DFT-r2SCAN gives orthorhombic Y2Pt3Pd3 (Pmmm) (+1% (001) biaxial strain) a density of states within about 0.2 eV of the Fermi level of 0.647 states/eV per atom, an energy relative to the unstrained cell of 1.903 meV/atom and a mean in-plane stress, positive in tension of 1.655 GPa.

DFT-HSE06 predicts that Hg2GeS4 (I-42m) has a volume of 25.7 Å³/atom.

DFT-PBEsol predicts that tetragonal TiCo4Al5 (P4/mmm) has a density of states within about 0.2 eV of the Fermi level of 0.465 states/eV per atom.

PET-OMAD-S (machine-learned potential) predicts that SrZrSb2 (R-3m) has a lowest optical phonon at the zone centre (negative if imaginary) of 106.9 cm⁻¹.